Calculated properties

We ran r2SCAN+rVV10 on Sr₂TiO₄(001)/rhombohedral LaAlO₃(01-12) and found that its d_min (film–substrate) is 2.36 Å.
When P4/mmm Ba2Nb5O9(001) on Fm-3m CaSe(100) is calculated with r2SCAN+rVV10, the d_min (film–substrate) is 2.64 Å and the interface dipole is -0.641 eV.
When Pt(100)/Ba₃In₂O₆(001) is calculated with r2SCAN+rVV10, the d_min (film–substrate) is 2.10 Å and the interface dipole is 2.81 eV.
We ran r2SCAN+rVV10 on MoSi₂(001)/AlN(10-10) and found that its d_min (film–substrate) is 1.82 Å and its interface dipole is 1.04 eV.
When Ta(110)/AlN(11-20), coincidence cell 2 is calculated with r2SCAN+rVV10, the d_min (film–substrate) is 2.18 Å and the interface dipole is 1.44 eV.
We ran r2SCAN+rVV10 on I41/amd Sn(100) on C2/m Ga2O3(100) and found that its d_min (film–substrate) is 3.01 Å and its interface dipole is -0.101 eV.
We ran r2SCAN+rVV10 on V₃B₂(110)/InOF(101) and found that its d_min (film–substrate) is 1.89 Å and its interface dipole is 0.114 eV.
We ran r2SCAN+rVV10 on Tm(10-11)/Li₂ZrF₆(10-10) and found that its d_min (film–substrate) is 2.19 Å and its interface dipole is 1.04 eV.